Computed values

PBEsol run on antifluorite dilithium telluride, at 4.5 GPa finished: polycrystalline shear modulus in the Voigt-Reuss-Hill approximation = 21.24 GPa, E_Hill = 54.87 GPa, elastic stiffness c11 = 65.55 GPa, elastic stiffness c12 = 33.05 GPa, elastic stiffness c44 = 25.42 GPa
PBE run on AgAl (P-3m1) finished: mean Fermi velocity ⟨vF⟩ = 8.842 10⁵ m/s